DFT results

Within ωB97X-D3(BJ), gaseous ClO3F⁻ (doublet, anion of: fluorotrioxochlorine) is found to have a Hirshfeld charge on the Cl atom of 0.52 e, a Hirshfeld charge on each O atom of -0.35 e, a Hirshfeld charge on the F atom of -0.46 e, a Hirshfeld spin population on the Cl atom of 0.24, a Hirshfeld spin population on each O atom of 0.12 and a Hirshfeld spin population on the F atom of 0.40. gaseous ClF5 (name: chlorine pentafluoride) was studied in ωB97X-D3(BJ), where its Hirshfeld charge on the Cl atom equals 0.64 e, its least positive Hirshfeld charge on one F atom equals -0.15 e and its most positive Hirshfeld charge on one F atom equals -0.05 e.